crystal	space group	case	functional	remark	result
B2 NiAl	Pm-3m	Ni on Al's site	PBEsol	not checked against measurements	isotropic principal value of the elastic dipole (positive if it expands the crystal) -3.4 eV
uncovered (111) face of CoSi2 with a terminal silicon–cobalt–silicon trilayer	-	C atom (bonded to 3 H and Pt; 5.5 Å above the adsorbate-free surface's top heavy atom; one of 2 alike) of intact adsorbed Pt(MeCp)Me3, surface concentration Γ = 0.91 nm⁻²	r2SCAN+rVV10	-	bond length C-H 1.09 Å; bond length C-Pt 2.05 Å
copper (Cu)	#225	solute Ag on the (111) surface, unreconstructed (557) slab with close-packed, square-faceted steps and 12.4 Å terraces, Ag embedded in the outermost layer on step-foot Cu sites at 7.6 Å intervals along the step	PBEsol	converged only to about 0.04 eV	change in the work function from the clean surface's 0.05 eV
a-SiCN:H with 39 at.% H (modeled as Si36N22C28H54)	-	reaction Si-H + CH3OH → Si-OCH3 + H2 of one molecule with one Si-H bond, for one typical Si–H bond of length 1.49 Å, with Si bound to 2 H and 2 C and the departing H bound to 1 Si	r2SCAN+rVV10	not checked against measurements; the glass is a bond-switching model	energy of the molecule beside the bond before it reacts (relative to the free gas and the empty glass) -0.57 eV